## bare Si(111), with adatoms and rest atoms (2×2), surface Si atom (bonded to 3 Si, and to O of the adsorbate; 0.2 Å above the adsorbate-free surface's top heavy atom) beside reacted acetic acid (inserted into a surface Si-Si bond), coverage 0.65 × 10¹⁴ cm⁻²
r²SCAN+rVV10 results
remark: the real surface's full reconstruction is left out; other products may be lower
shortest Si–Si bond length: 2.40 Å
largest bonded Si–Si distance: 2.56 Å
d(Si–O_ads): 1.62 Å